First-principles data

* GaNi2Ti3 [Fd-3m]: r2SCAN cell volume per atom 14 Å³ per atom
* Rb2KBa2W2O8(AsO4) [P-1]: r2SCAN cell volume per atom 21 Å³ per atom
* AlBe2CdCuTe5 [P1]: r2SCAN+rVV10 cell volume per atom 26 Å³ per atom
* ordered Mg0.5Hg0.25Zn0.25Se [I-42m]: r2SCAN+rVV10 cell volume per atom 26 Å³ per atom
* Na4O5W [P-1]: r2SCAN+U cell volume per atom 12 Å³ per atom
* Al2FeO12V3 [C2/m]: r2SCAN+U cell volume per atom 11 Å³ per atom
* Au3Cu3Ta2Te8 [R3m]: r2SCAN+rVV10 cell volume per atom 28 Å³ per atom
* ordered Mg0.5Zn0.5O [P3m1]: HSE06 cell volume per atom 12 Å³ per atom